Calculated properties

Within DD-PBE0, (N₂)_i in amorphous In–Ga–Zn–O (In:Ga:Zn = 1:1:4) (relative to N₂ gas with E_F at the conduction band minimum, for a void-adjacent site whose q = 0 configuration is N₂ bound end-on to Zn at 2.34 Å, distal N not metal-bound) (remark: a learned potential made the glass; not checked against measurements; without dispersion; one site in one model) is found to have an E_f (q = 0) of 1.38 eV.
the cyclo[CH₂CHCHCHCHCH] ring on the Ru/Si termination of CsCl-type RuSi(110) was studied in rev-vdW-DF2 (remark: this method missed its lab check), where its formation energy relative to CH₄(g) and H₂(g) equals 5.40 eV.